Calculated properties

According to GGA-PBE, Mn3SnN [R-3m] (+0.5% biaxial strain in the (0001) plane) has an average volume per atom of 13 Å³ per atom.